Computed values

- vanadium at the coincidence boundary joining the (110) planes of molybdenum and body-centred cubic tantalum, most stable solute site, one solute atom every 0.63 nm², 9:8 match of surface cells, rotated 19.5°, Ta strained 1.1% and 1.1% in-plane: r²SCAN (remark: an idealized interface, with no sites tried inside the Ta; an atom of the conductor has entered the other material) solute-to-nearest-Mo distance for the V solute 2.69 angstrom, Bader charge on the V solute atom 0.74 e, local magnetic moment of the V solute from Hirshfeld analysis 0.00 μB, V<sub>Vor</sub>(V solute) 15.3 Å^3